DFT results

HSE12s predicts that Cu4Ag2PdIn3Sn2 (Pm) (+3% uniaxial strain along [001]) has a calculated energy gap of 0.00 eV. HSE06 hybrid DFT predicts that LiScO₂ (lithium scandate) (R-3m) has a calculated energy gap of 5.34 eV. r2SCAN meta-GGA gives Fe₂Y₃B₂N₃ (I4/mmm) (spin-paired calculation) a calculated energy gap of 0.00 eV. DFT-LDA predicts that AlNbO₄ (aluminum niobate) (P2₁2₁2) ((100) biaxial strain, ε = +0.5%) has a calculated energy gap of 2.23 eV. HSE06+D3 predicts that C₁₃H₁₀N₄Te₅ (C2) ((010) biaxial strain, ε = +1.5%) has a calculated energy gap of 1.97 eV. r²SCANh predicts that HfCaN₂ (R-3m) (P2/m site ordering) has a calculated energy gap of 1.50 eV. HISS predicts that Rb₂Ge₃Te₅ (C2/m) has a calculated energy gap of 0.39 eV. WC predicts that Sn₄C₅ (C2/m) has a calculated energy gap of 0.00 eV.